DFT results

At the DFT-LDA level, tetragonal Cd₂GaFe₃ [No. 123] (remark: doubtful: it relaxed to a cell whose proportions differ from the given one's by over 8%) shows an average volume per atom of 13.5 Å³ per atom. According to r²SCAN, orthorhombic ZnMgSe₂ [No. 31] has an average volume per atom of 24.4 Å³ per atom.